First-principles data

Pd₅Se₂ (No. 15) was studied in r²SCAN, where its nearest neighbours (Pd–Se) equals 2.46 Å.

Within r²SCAN, AgMgPdF₆ (No. 15) is found to have a nearest neighbours (Mg–F) of 1.95 Å, a nearest neighbours (Pd–F) of 1.98 Å and a nearest neighbours (Ag–F) of 2.30 Å.

Within r²SCAN, Yb₂Zn(SO₄)₂(TeO₃)₂ (No. 2) is found to have a nearest neighbours (S–O) of 1.47 Å, a nearest neighbours (Te–O) of 1.87 Å, a nearest neighbours (Zn–O) of 2.02 Å and a nearest neighbours (Yb–O) of 2.21 Å.

Within r²SCAN+U, Cs₂PuI₆ (No. 225) is found to have a nearest neighbours (Pu–I) of 3.00 Å and a nearest neighbours (Cs–I) of 4.25 Å.